1. Y$_4$C$_2$Se [R$\bar{3}$m, no. 166]: rev-vdW-DF2 energy of formation -0.9 eV/atom
2. TiNi$_3$ [P6$_3$/mmc, no. 194]: DFT (r2SCAN) energy of formation -0.5 eV/atom; vs observed: TiNi3 (hexagonal, P63/mmc): formation enthalpy = -139.3 kJ/mol (298 K)
3. CdTa27WSi8N40 [R3m]: DFT (r2SCAN) energy of formation -1.2 eV/atom
4. Ca$_2$Al$_6$O$_{11}$ [Pnnm, no. 58]: DFT (r2SCAN) energy of formation -3.3 eV/atom
5. Cu16CdBe7SnSi7Te32 [P-42m]: HSEsol energy of formation -0.3 eV/atom
6. MoOsIrB [P$\bar{3}$m1, no. 164]: DFT (r2SCAN) energy of formation 0.1 eV/atom
7. BiTa$_7$V$_7$ReO$_{40}$ [Cm, no. 8]: r²SCANh energy of formation -2.6 eV/atom
8. CoAsS [P2$_1$3, no. 198]: r²SCAN+rVV10 energy of formation -0.5 eV/atom
9. TiZnGa2 [P4/mmm]: DFT (r2SCAN) energy of formation -0.4 eV/atom
10. LiMg$_6$V$_6$O$_{13}$ [R$\bar{3}$, no. 148]: DFT (r2SCAN) energy of formation -2.6 eV/atom
11. CaSnS$_2$ [R$\bar{3}$m, no. 166]: HSE06+D3 energy of formation -1.4 eV/atom
12. Sc$_8$ThN$_9$ [P$\bar{3}$m1, no. 164]: DFT (r2SCAN) energy of formation -2.1 eV/atom